First-principles data

titanium disulfide (TiS2) (P-3m1), +1.5% biaxial strain in the (0001) plane; GFN1-xTB (tight binding) (remark: doubtful: it relaxed to a cell whose proportions differ from the given one's by over 8%; without LO-TO splitting); highest optical phonon frequency at Γ: 307 cm-1
Hf5Zr2N7 (C2/m); PET-OMAD-S (machine-learned potential) (remark: without LO-TO splitting); highest optical phonon frequency at Γ: 565 cm-1